Calculated properties

Calculations on the (100) surface of Ru2PtAl3 (space group Cmmm) (8.4 Å film) with PET-OMat-S (machine-learned potential) yield a surface energy of 2.1 J/m2.

With PET-OMAD-S (machine-learned potential), we obtain for the (010) facet of PtPdSi (space group Amm2) (slab thickness = 3.7 Å) a surface energy of 2.0 J/m2.

Calculations on the (110) facet of Sc3Zn2Ga (space group P4/mmm) (slab thickness = 7.0 Å) with HSEsol (remark: doubtful: it includes the strain energy of another functional's geometry) yield a surface energy of 1.5 J/m2.

Calculations on the (11-20) surface of Ga2PSb (space group P3m1) (4.1 Å film) with DFT-LDA (remark: doubtful: it includes the strain energy of another functional's geometry) yield a surface energy of 0.5 J/m2.